Sn2CuIr3Ta3NaSb2 (R3m) by r²SCAN → cell volume per atom 20.0 Å3/atom